With HSE06 hybrid DFT, we obtain for a neutral sodium vacancy in NaPRb2 [P6_3/mmc, #194] (32-atom cell, from the pure elements) (remark: doubtful: it includes the strain energy of another functional's geometry) a formation enthalpy of 1.29 eV.

Calculations on a neutral Rb interstitial in Rb2ZnGe [Cmcm] (32-atom cell) with PBE0 yield a theoretical width of the largest electronic gap close to E_F of 0.619 eV and a largest single-site spin moment (m_max) of 0.026 μB.

Calculations on the (110) AgAuMgTi surface [F-43m, #216] (11.4 Å film) with DFT (PBEsol) yield a work function Φ of 4.12 eV.

With PET-OMat-S (machine-learned potential), we obtain for neutral tin on the germanium site in GeSi2Sn3 [I-4m2, #119] (30-atom cell, from the pure elements) a formation enthalpy of 0.16 eV.

Calculations on the (11-20) CuHfNS surface [R-3m, #166] (5.4 Å film) with HSE06 hybrid DFT yield an electron affinity χ of 4.05 eV.

With MACE-MPA-0 (machine-learned potential), we obtain for Ta3W2Mo [P4/mmm] an E_f of -0.14 eV per atom.

Calculations on a mercury-for-gallium substitution in Ga2NTi6 [P4/mmm, #123] (1 in 8) with PET-OMat-S (machine-learned potential) yield a substitutional energy of 0.75 eV.

Calculations on a 2D sheet of At2Br [C2, #5] (4 layers) with rVV10 yield an IP of 5.96 eV.

Calculations on the (100) surface of Ni3Ge [I4/mmm] (7.2 Å film) with r2SCAN meta-GGA yield a work function Φ of 4.82 eV.

Calculations on ScRh4 [C2/m] with mBEEF yield a D(E) averaged from about 0.4 eV below to about 0.4 eV above E_F of 0.916 states/eV per atom.

Calculations on Hg substituting for Al (next to 4 As) in Ga2Al4N3As3 [P3m1] (1 in 12) with optB86b-vdW (remark: doubtful: it includes the strain energy of another functional's geometry) yield a substitutional energy of 1.60 eV.

Calculations on the (001) ClO4PU surface [Cmcm, #63] (7.0 Å film) with MS-PBEl yield a largest single-site spin moment (m_max) of 1.971 μB.